First-principles data

Q: What does r2SCAN+D3(BJ) give for Sn substituting for Se (site 1 of 4) in TaSe2 (P-6m2) (1 in 32) (remark: doubtful: the cells may differ in a second way, such as a distortion that only some of them made, so their differences needn't come from the stated change)?
A: The lattice parameter a is 3.452 Å, the cell parameter along the c axis is 25.53 Å and the atomic volume change ΔΩ/Ω0 is -0.369 %.

Task: estimate the r2SCAN result for a W dopant on a Zr site (W_Zr) in hexagonal InZr2N (P63/mmc) (site fraction 1/16).
Answer: lattice parameter a 3.266 Å, cell parameter along the c axis 14.90 Å, mean distance between the dopant and its 3 nearest neighbours 2.217 Å and atomic volume change ΔΩ/Ω0 -1.580 %

Task: estimate the r2SCAN result for a Fe dopant on an Ir site (Fe_Ir) in cubic NiIrScMg (F-43m) (site fraction 1/8).
Answer: lattice parameter a 6.229 Å, mean distance between the dopant and its 8 nearest neighbours 2.665 Å and atomic volume change ΔΩ/Ω0 -0.680 %

Task: estimate the r2SCAN result for tetragonal Al4Co3Mn (P4/mmm) (remark: doubtful).
Answer: lattice parameter a 2.858 Å and cell parameter along the c axis 11.62 Å

Q: What does HSE06 give for an Ag dopant on a Ca site (Ag_Ca) in monoclinic CaAl2O4 (calcium monoaluminate) (P21/m) (site fraction 1/4)?
A: The lattice parameter a is 5.559 Å, the b is 3.761 Å, the cell parameter along the c axis is 7.077 Å and the atomic volume change ΔΩ/Ω0 is 0.516 %.

Task: estimate the HSE06 result for a Rh dopant on a Ti site (Rh_Ti) in titanium(IV) oxide-II (site fraction 1/8).
Answer: lattice parameter a 4.517 Å, b 5.481 Å, cell parameter along the c axis 4.917 Å, mean distance between the dopant and its 6 nearest neighbours 1.972 Å and atomic volume change ΔΩ/Ω0 0.341 %

Task: estimate the PBEsol result for triclinic Fe2Rb4S5 (P-1) (remark: not the ground state).
Answer: lattice parameter a 7.368 Å, b 8.340 Å and cell parameter along the c axis 10.20 Å

Task: estimate the r2SCAN result for an As dopant on a Sb site (As_Sb) in permingeatite (Cu3SbSe4) (site fraction 1/4).
Answer: lattice parameter a 5.639 Å, cell parameter along the c axis 11.24 Å, mean distance between the dopant and its 4 nearest neighbours 2.484 Å and atomic volume change ΔΩ/Ω0 -1.347 %